cubic I1 Li6 O5 Sb1 in F-43m, constrained to the Li$_{6}$PO$_{5}$I lattice by r2SCAN+D3(BJ)-ATM (remark: without LO-TO splitting) -> highest phonon wavenumber at q = 0 (without LO–TO splitting) 797 cm^-1
orthorhombic Mg3 O4 Zn1 in Cmmm, ε$_{biax}$ = +2% in the (001) plane by r²SCAN -> maximum first-shell bond length around oxygen 2.178 Å, lattice strain Δd/d$_{0}$ of the (001) planes -0.974 %